Calculated properties

| Formula | Space group | Functional | Average volume per atom [Å^3/atom] |
|---|---|---|---|
| orthorhombic cadmium magnesium zinc sulfide (Cd₂MgZnS₄) | P222₁ | PBE+D3 | 23.2 |